Calculated properties

compound & symmetry & case & theory & remark & result \\
\hline
BiCl₆Y & C2, No. 5 & - & r2SCAN+D3(BJ) & - & cell parameter a 6.934 Å; unit cell dimension b 11.97 Å; unit cell dimension c 6.361 Å \\
S₇Se₃Sn₃Zr₂ & P1, No. 1 & - & r2SCAN+D3(BJ) & - & cell parameter a 3.710 Å; unit cell dimension b 8.836 Å; unit cell dimension c 11.52 Å \\
CdK₂Sn & Cmcm, No. 63 & aluminum-on-cadmium substitution, 1 in 8 & r2SCAN meta-GGA & - & cell parameter a 10.88 Å; unit cell dimension b 8.686 Å; unit cell dimension c 6.328 Å; average bond length at the dopant site (2 nearest neighbors) 2.644 Å; ΔV_atom/V_atom -1.332 % \\
Cu₅Sc₆Zn & Cmmm, No. 65 & hafnium-on-scandium substitution (next to 7 Cu, 6 Sc and 1 Zn), 1 in 18 & r2SCAN meta-GGA & - & cell parameter a 4.588 Å; unit cell dimension b 13.78 Å; unit cell dimension c 6.528 Å; average bond length at the dopant site (14 nearest neighbors) 2.976 Å; ΔV_atom/V_atom -0.038 % \\
Ag₄Ga₃ & Fmm2, No. 42 & - & r2SCAN meta-GGA & doubtful: the k-mesh, or the interpolation on it, may be too coarse & cell parameter a 3.972 Å; unit cell dimension b 4.135 Å \\
SSeTlY & P6₃mc, No. 186 & - & r2SCAN meta-GGA & - & cell parameter a 4.085 Å; unit cell dimension c 15.32 Å \\
HfTiGe & P4/nmm & Zr substituting for Hf, 1 in 8 & r2SCAN meta-GGA & - & cell parameter a 3.801 Å; unit cell dimension c 7.356 Å; average bond length at the dopant site (5 nearest neighbors) 2.791 Å; ΔV_atom/V_atom 0.341 % \\
CrInO₂ & R3̄m, No. 166 & magnesium-on-indium substitution, 1 in 7 & DFT (PBEsol) & - & cell parameter a 2.973 Å; unit cell dimension c 19.47 Å; average bond length at the dopant site (2 nearest neighbors) 2.139 Å; ΔV_atom/V_atom -1.434 % \\
Ba₂NiPt & R3m, No. 160 & - & r2SCAN meta-GGA & - & cell parameter a 4.369 Å; unit cell dimension c 25.63 Å \\
FeSi-type GeRu & - & lithium-on-ruthenium substitution, 1 in 16 & r2SCAN meta-GGA & - & cell parameter a 4.848 Å; average bond length at the dopant site (13 nearest neighbors) 2.751 Å; ΔV_atom/V_atom -0.532 % \\
Ge₂RuSc₆ & P6̄2m, No. 189 & - & r2SCAN meta-GGA & - & cell parameter a 7.258 Å; unit cell dimension c 4.032 Å; density ρ 4.658 g cm⁻³; mean nearest-neighbour (NN) spacing 2.810 Å; closest atom–atom distance 2.696 Å \\
Th3P4-type La₃Se₄ & - & phosphorus-on-selenium substitution, 12.5% P & r2SCAN meta-GGA & - & cell parameter a 9.087 Å; average bond length at the dopant site (9 nearest neighbors) 3.194 Å; ΔV_atom/V_atom -0.583 % \\
Ge₂SeTe & R3m, No. 160 & - & rev-vdW-DF2 & - & cell parameter a 3.987 Å; unit cell dimension c 23.40 Å; density ρ 5.441 g cm⁻³; mean nearest-neighbour (NN) spacing 2.720 Å; mean layer spacing 7.799 Å \\
wurtzite AsIn & P6₃mc, No. 186 & silicon-on-arsenic substitution, 6.25% Si & r2SCAN meta-GGA & - & cell parameter a 4.308 Å; unit cell dimension c 7.083 Å; average bond length at the dopant site (4 nearest neighbors) 2.572 Å; ΔV_atom/V_atom -0.324 % \\
CoFe₂Mn₂ & Cm, No. 8 & - & DFT (PBEsol) & - & cell parameter a 4.196 Å; unit cell dimension b 2.420 Å; unit cell dimension c 10.00 Å; density ρ 9.265 g cm⁻³; mean nearest-neighbour (NN) spacing 2.392 Å; mean bond length at the Co site for 12-fold coordination 2.431 Å \\
B11 AuTi & P4/nmm, No. 129 & sodium-on-titanium substitution, 1 in 16 & r2SCAN meta-GGA & - & cell parameter a 3.356 Å; unit cell dimension c 6.043 Å; average bond length at the dopant site (14 nearest neighbors) 3.030 Å; ΔV_atom/V_atom 1.107 % \\
brownmillerite Ba₂In₂O₅ & - & lead-on-indium substitution (6-fold site), 1 in 8 & r2SCAN meta-GGA & - & cell parameter a 16.68 Å; unit cell dimension b 6.221 Å; unit cell dimension c 6.035 Å; average bond length at the dopant site (6 nearest neighbors) 2.288 Å; ΔV_atom/V_atom 2.115 % \\
C₄HfTa₄V & P2/m, No. 10 & - & r2SCAN meta-GGA & - & cell parameter a 5.422 Å; unit cell dimension b 3.134 Å; unit cell dimension c 7.632 Å \\
Co₆P₄Ti & P6̄m2, No. 187 & chlorine-on-phosphorus substitution (6-fold site), 1 in 12 & r2SCAN meta-GGA & - & cell parameter a 6.457 Å; unit cell dimension c 3.387 Å; average bond length at the dopant site (6 nearest neighbors) 2.433 Å; ΔV_atom/V_atom 1.554 % \\
RuPdZnGa & F-43m & - & r2SCAN meta-GGA & - & cell parameter a 6.020 Å; density ρ 10.43 g cm⁻³; mean nearest-neighbour (NN) spacing 2.607 Å; closest atom–atom distance 2.607 Å \\
CuNiTiZn & F4̄3m, No. 216 & cadmium-on-copper substitution, 1 in 8 & r2SCAN meta-GGA & - & cell parameter a 5.917 Å; average bond length at the dopant site (8 nearest neighbors) 2.659 Å; ΔV_atom/V_atom 2.121 % \\
hafnon (HfO₄Si) & - & cadmium-on-hafnium substitution, 1 in 6 & r2SCAN meta-GGA & - & cell parameter a 6.584 Å; unit cell dimension c 6.025 Å; average bond length at the dopant site (8 nearest neighbors) 2.317 Å; ΔV_atom/V_atom 1.874 % \\
As₃NSn₂Zn₂ & C2, No. 5 & germanium-on-arsenic substitution (site 1 of 2), 1 in 12 & r2SCAN meta-GGA & - & cell parameter a 12.25 Å; unit cell dimension b 5.654 Å; unit cell dimension c 5.583 Å; average bond length at the dopant site (4 nearest neighbors) 2.594 Å; ΔV_atom/V_atom 0.134 % \\
Rh₂SnY & P6₃/mmc, No. 194 & - & r2SCAN meta-GGA & - & cell parameter a 4.458 Å; unit cell dimension c 8.987 Å \\